tetragonal Cs2PdI6 [I4/mmm] by HSE06 → theoretical least direct gap 1.29 eV
triclinic Cd13Sb10 [P-1] by r2SCAN+rVV10 → energy above competing phases 12 meV/atom
LiAlSeBr2 [Cc] by G₀W₀@r2SCAN, before the exciton → theoretical band gap by G0W0, before the exciton 5.80 eV
cubic Fe3Ga [Pm-3n] by PBE → energy of formation -0.06 eV/atom
cubic LiSrAlF6 [F-43m] by PBE → energy of formation -3.52 eV/atom
tetragonal K2CrCl4 [P4/mmm] by r2SCAN+U+rVV10 → density 2.24 g/cm³, energy above competing phases 21 meV/atom
Cs3LaF6 [P21/c] by PBE → energy of formation -3.29 eV/atom
hexagonal CeRu3B2 [P6/mmm] by r²SCAN → density 9.79 g/cm³, energy above competing phases -26 meV/atom, cohesive energy 6.41 eV/atom, states at Fermi level 0.65 per eV per atom